Computed values

According to transition-state theory on r²SCAN+rVV10, an individual Ti atom on the (100) surface of Cu (remark: this method missed its lab check on barriers; the prefactor is assumed, and may be tenfold off) has an exchange rate per path with a surface atom at 25 °C of 0.0034 s⁻¹, an exchange rate per path with a surface atom at 100 °C of 3.5 s⁻¹, an exchange rate per path with a surface atom at 250 °C of 9700 s⁻¹ and an exchange rate per path with a surface atom at 400 °C of 780000 s⁻¹. At the transition-state theory on r²SCAN+rVV10 level, an individual Si atom on the (111) surface of Ag (remark: this method missed its lab check on barriers; the prefactor is assumed, and may be tenfold off) shows an exchange rate per path with a surface atom at 25 °C of 83 s⁻¹, an exchange rate per path with a surface atom at 100 °C of 11000 s⁻¹, an exchange rate per path with a surface atom at 250 °C of 3.1e+06 s⁻¹ and an exchange rate per path with a surface atom at 400 °C of 6.9e+07 s⁻¹. According to transition-state theory on RPBE with r²SCAN+rVV10's prefactor, the Mo monomer on W(110) with a quarter of the first-layer atoms replaced by Pt (remark: not checked against measurements; the added element's arrangement is assumed; the prefactor is assumed, and may be tenfold off) has an exchange rate per path with a surface atom at 25 °C of 0.00039 s⁻¹, an exchange rate per path with a surface atom at 100 °C of 0.60 s⁻¹, an exchange rate per path with a surface atom at 250 °C of 2600 s⁻¹ and an exchange rate per path with a surface atom at 400 °C of 270000 s⁻¹. At the transition-state theory on PBEsol with r²SCAN+rVV10's prefactor level, a single Ru adatom on Mo(110) with Mg in a quarter of its top layer (remark: not checked against measurements; the added element's arrangement is assumed; the prefactor is assumed, and may be tenfold off) shows an exchange rate per path with a surface atom at 25 °C of 4.7e-17 s⁻¹, an exchange rate per path with a surface atom at 100 °C of 2.8e-11 s⁻¹, an exchange rate per path with a surface atom at 250 °C of 0.00010 s⁻¹ and an exchange rate per path with a surface atom at 400 °C of 0.46 s⁻¹. At the transition-state theory on r²SCAN+rVV10 level, a single Al adatom on Al(111) with a 3:1 Al:Si mixed surface layer (remark: not checked against measurements; the added element's arrangement is assumed; the prefactor is assumed, and may be tenfold off) shows an exchange rate per path with a surface atom at 25 °C of 610 s⁻¹, an exchange rate per path with a surface atom at 100 °C of 55000 s⁻¹, an exchange rate per path with a surface atom at 250 °C of 9.5e+06 s⁻¹ and an exchange rate per path with a surface atom at 400 °C of 1.6e+08 s⁻¹. According to transition-state theory on RPBE with PBEsol's prefactor, a single Cu adatom on Ru(0001) covered by one pseudomorphic Ni layer (remark: not checked against measurements; the added element's arrangement is assumed; the prefactor is assumed, and may be tenfold off) has an exchange rate per path with a surface atom at 25 °C of 0.0042 s⁻¹, an exchange rate per path with a surface atom at 100 °C of 3.8 s⁻¹, an exchange rate per path with a surface atom at 250 °C of 8800 s⁻¹ and an exchange rate per path with a surface atom at 400 °C of 650000 s⁻¹. At the transition-state theory on RPBE level, Fe(100) with a single Fe adatom (remark: the same calculation in r2SCAN+rVV10 missed its lab check on barriers; the search for paths was incomplete; a saddle lies slightly off the traced path; the prefactor is assumed, and may be tenfold off) shows an exchange rate per path with a surface atom at 25 °C of 4.6e-09 s⁻¹, an exchange rate per path with a surface atom at 100 °C of 0.00010 s⁻¹, an exchange rate per path with a surface atom at 250 °C of 9.9 s⁻¹ and an exchange rate per path with a surface atom at 400 °C of 6100 s⁻¹. At the transition-state theory on r²SCAN+rVV10 level, the Cu monomer on Ta(110) with a quarter of the first-layer atoms replaced by Si (remark: not checked against measurements; the added element's arrangement is assumed; the prefactor is assumed, and may be tenfold off) shows an exchange rate per path with a surface atom at 25 °C of 1.9 s⁻¹, an exchange rate per path with a surface atom at 100 °C of 580 s⁻¹, an exchange rate per path with a surface atom at 250 °C of 380000 s⁻¹ and an exchange rate per path with a surface atom at 400 °C of 1.4e+07 s⁻¹. According to transition-state theory on r²SCAN+rVV10 with RPBE's prefactor, an individual Mo atom on the (10-10) surface of Co (remark: this method missed its lab check on barriers; functionals disagree on its spin; the prefactor is assumed, and may be tenfold off) has an exchange rate per path with a surface atom at 25 °C of 0.46 s⁻¹, an exchange rate per path with a surface atom at 100 °C of 190 s⁻¹, an exchange rate per path with a surface atom at 250 °C of 190000 s⁻¹ and an exchange rate per path with a surface atom at 400 °C of 8.7e+06 s⁻¹. According to transition-state theory on PBEsol, an individual Cu atom on the (110) surface of Rh (remark: the same calculation in r2SCAN+rVV10 missed its lab check on barriers; the prefactor is assumed, and may be tenfold off) has an exchange rate per path with a surface atom at 25 °C of 1.5e-06 s⁻¹, an exchange rate per path with a surface atom at 100 °C of 0.0068 s⁻¹, an exchange rate per path with a surface atom at 250 °C of 100 s⁻¹ and an exchange rate per path with a surface atom at 400 °C of 21000 s⁻¹. According to transition-state theory on RPBE, a single Ru adatom on Ni(100) (remark: the same calculation in r2SCAN+rVV10 missed its lab check on barriers; the prefactor is assumed, and may be tenfold off) has an exchange rate per path with a surface atom at 25 °C of 4e-05 s⁻¹, an exchange rate per path with a surface atom at 100 °C of 0.097 s⁻¹, an exchange rate per path with a surface atom at 250 °C of 710 s⁻¹ and an exchange rate per path with a surface atom at 400 °C of 99000 s⁻¹. According to transition-state theory on PBEsol, an individual Cu atom on the (110) surface of Ir (remark: the same calculation in r2SCAN+rVV10 missed its lab check on barriers; the prefactor is assumed, and may be tenfold off) has an exchange rate per path with a surface atom at 25 °C of 2.3e-12 s⁻¹, an exchange rate per path with a surface atom at 100 °C of 1.6e-07 s⁻¹, an exchange rate per path with a surface atom at 250 °C of 0.053 s⁻¹ and an exchange rate per path with a surface atom at 400 °C of 60 s⁻¹.